First-principles data

formula, system, method, result
[Zn(HCO3)(OH)(H2O)3] dissolved in water, "trigonal bipyramidal, singlet, ligand bound by 1 O, protonated at O; ligand, in any protonation state: carbonate", ωB97M-V/SMD//B3LYP-D4 with no outer waters, Wiberg bond index between Zn and the ligand O atom 0.15; Wiberg index for the zinc–hydroxide bond 0.25; lowest Zn–OH2 Wiberg bond index 0.08; largest Zn–O(water) Wiberg bond index 0.11
aqueous species Zn(NO3)(H2O)5⁺, "octahedral, singlet, ligand bound by 1 O; ligand, in any protonation state: nitrate", ωB97M-V/SMD//B3LYP-D4 with no outer waters, Wiberg bond index between Zn and the ligand O atom 0.11; lowest Zn–OH2 Wiberg bond index 0.11; largest Zn–O(water) Wiberg bond index 0.12